| crystal | symmetry | system | functional | remark | E_form [eV] |
|---|---|---|---|---|---|
| Sr4GeTeI2 | P2/m | Te_Sr^0 (next to 2 Ge, 3 I and 1 Te), 32-atom supercell, elemental reference states | HSE06 hybrid DFT | doubtful: it includes the strain energy of another functional's geometry | 0.5 |
| Ga8TeSe6S | P3m1 | V_Se^0 (site 2 of 6), 48-atom supercell, elemental reference states | HSE06+D3(BJ) | doubtful: it includes the strain energy of another functional's geometry | 3.6 |
| Ga2AlP3 | P-4m2 | V_Ga^0 (site 2 of 3), 48-atom supercell, elemental reference states | r2SCAN meta-GGA | - | 4.9 |
| CaMn4Al8 | Immm | V_Al^0 (14-fold site), 26-atom supercell, elemental reference states | HSE06 hybrid DFT | doubtful: it includes the strain energy of another functional's geometry | -6.2 |
| MgCdSTe | I212121 | V_S^0, 32-atom supercell, elemental reference states | MACE-MPA-0 (machine-learned potential) | - | 3.0 |
| TaIr2Ga | P4/mmm | neutral H interstitial, 32-atom cell, from the pure elements | SevenNet-l3i5 (machine-learned potential) | - | 1.2 |
| Mg3VO4 | P2/c | neutral vanadium on the magnesium site (site 2 of 3), 32-atom supercell, elemental reference states | r2SCAN meta-GGA | - | 1.6 |
| Mg2Cd3SSe4 | Cm | neutral Se vacancy (site 2 of 4), 30-atom cell, from the pure elements | DFT-LDA | doubtful: it includes the strain energy of another functional's geometry | 3.1 |
| Fe4PtPd3 | Cmmm | Pd_Fe^0, 32-atom supercell, elemental reference states | DFT (PBEsol) | - | 0.0 |
| Nb2Pd9Bi | P4/mmm | V_Pd^0 (site 4 of 4), 24-atom supercell, elemental reference states | DFT (PBEsol) | - | 1.5 |
| LiCaAs | P4/nmm | neutral Li-on-Ca antisite, 24-atom cell, from the pure elements | DFT-LDA | doubtful: it includes the strain energy of another functional's geometry | 1.8 |
| Zr2NbPt9 | P4/mmm | neutral Nb-on-Zr antisite, 24-atom cell, from the pure elements | HSE06 hybrid DFT | doubtful: it includes the strain energy of another functional's geometry | 2.5 |
| TaMn2S6 | C2/m | H_i^0, 27-atom supercell, elemental reference states | r2SCAN meta-GGA | doubtful: it includes the strain energy of another functional's geometry | 0.5 |
| ScFe5Ga7 | Cm | V_Fe^0 (next to 4 Fe and 6 Ga), 26-atom supercell, elemental reference states | HSE06 hybrid DFT | doubtful: it includes the strain energy of another functional's geometry | 1.6 |
| MgMnSe2O8 | I-4m2 | V_O^0 (site 2 of 2), 36-atom supercell, elemental reference states | HSE06 hybrid DFT | doubtful: it includes the strain energy of another functional's geometry | 0.7 |
| GeAl2O4 | Ama2 | O_i^0, 42-atom supercell, elemental reference states | MS2 | doubtful: it includes the strain energy of another functional's geometry | -1.0 |
| Ba4Au5Ge3 | Cm | V_Ge^0 (next to 3 Au and 1 Ge), 36-atom supercell, elemental reference states | HSE06 hybrid DFT | doubtful: it includes the strain energy of another functional's geometry | 1.3 |
| K2LiSb | Cmcm | Li_i^0, 32-atom supercell, elemental reference states | MACE-MPA-0 (machine-learned potential) | - | 0.2 |
| In7GaTe8 | C2 | Ga_i^0, 32-atom supercell, elemental reference states | DFT (PBEsol) | doubtful | 1.4 |
| NiSe2O5 | C2/c | V_O^0 (site 2 of 3), 32-atom supercell, elemental reference states | DFT (PBEsol) | doubtful: the cell isn't fully relaxed | 2.5 |
| Hf3TaN4 | Pmm2 | C_i^0, 32-atom supercell, elemental reference states | AM05 | doubtful: it includes the strain energy of another functional's geometry | 4.0 |
| Y3IrPd2Al3 | P31m | neutral Al-on-Y antisite, 27-atom cell, from the pure elements | r2SCAN meta-GGA | - | 1.1 |
| La5YSb6 | C2/m | V_Sb^0 (site 1 of 2), 36-atom supercell, elemental reference states | MACE-MPA-0 (machine-learned potential) | - | 2.7 |
| La3Pt2NiIn3 | P31m | V_In^0, 27-atom supercell, elemental reference states | DFT (PBEsol) | - | 1.9 |
| MgBeZnTe3 | P3m1 | neutral Te vacancy (next to 3 Be and 1 Zn), 24-atom cell, from the pure elements | PET-OMAD-S+D3(BJ) (machine-learned potential) | - | 3.7 |
| ZrBi | P213 | neutral Zr interstitial, 32-atom cell, Zr-rich | SevenNet-l3i5 (machine-learned potential) | - | 2.8 |
| Sr2Au6Zn3 | R-3c | V_Sr^0, 44-atom supercell, elemental reference states | HSE06 hybrid DFT | doubtful: it includes the strain energy of another functional's geometry | 3.2 |
| Rh8Pt3 | C2/m | V_Rh^0 (site 1 of 4), Rh-rich case, periodic cell with 33 atoms | HSE06 hybrid DFT | doubtful: it includes the strain energy of another functional's geometry | 1.4 |
| BaAg2Sn3 | P6/mmm | V_Ba^0, 36-atom supercell, elemental reference states | HSE06 hybrid DFT | doubtful: it includes the strain energy of another functional's geometry | 2.7 |
| Cu2BiInSe4 | I-42m | Cu_In^0, 32-atom supercell, elemental reference states | r2SCAN+SOC | doubtful: it includes the strain energy of another functional's geometry | 1.4 |
| Cd2HgSe2Te | Cm | Hg_Cd^0 (next to 2 Se and 2 Te), 36-atom supercell, elemental reference states | DFT-LDA | doubtful: it includes the strain energy of another functional's geometry | 0.5 |
| Mg3Ga2SnO8 | Cm | V_O^0 (site 2 of 8), 28-atom supercell, elemental reference states | MACE-MPA-0 (machine-learned potential) | - | 4.9 |